Calculated properties

monoclinic (NH₄)₃Fe(PO₃F)₂F₂ (P2₁/m, #11) by r2SCAN+U+rVV10 → number of 3p electrons per phosphorus atom in filled states 1.1, mean energy of the filled phosphorus 3p states measured from the valence band edge -4.83 eV, number of 2p electrons per oxygen atom in filled states 5.1, mean energy of the filled oxygen 2p states measured from the valence band edge -2.46 eV, number of 2p electrons per fluorine atom in filled states 5.6, mean energy of the filled fluorine 2p states measured from the valence band edge -3.69 eV
orthorhombic Ca₃Au₃Zn₂ (Cmcm, #63) by r²SCAN → bare Drude plasma energy 3.89 eV, lowest bare plasma energy over all polarisations 2.99 eV, lowest bulk plasmon energy 3.95 eV, optical transparency window width ΔE above the plasmon 0.00 eV, plasmonic quality factor −ε_1/ε_2 at 633 nm 0.91, solar absorptance of an opaque sample 30 %
La3Fe13B2 (P6/mmm) by r²SCAN → mean Bader effective charge Q_B of La 1.32 e, mean Bader effective charge Q_B of Fe -0.17 e, mean Bader effective charge Q_B of B -0.89 e
tetragonal VO(PO₄) (P4/nmm, #129) by HSE06 → calculated smallest direct gap 3.29 eV, bandgap calculated with spin–orbit coupling (SOC) 2.98 eV